Computed values

| Formula | Symmetry | Method | Formation energy [eV/atom] |
|---|---|---|---|
| lithium manganese nitride (LiMn2N3) | P3112, trigonal | DFT-r2SCAN | -0.57 |